First-principles data

NpBeB4 (Pbam)
functional: r²SCAN
remark: the magnetic order is undecided
magnetization M: 0.53 μ_B/atom

InSbS$_{3}$ (Pnma)
functional: r²SCAN+rVV10
density: 4.67 g/cm^3
energy above the convex hull of competing phases: -11 meV atom⁻¹
cohesive energy per atom: 3.49 eV per atom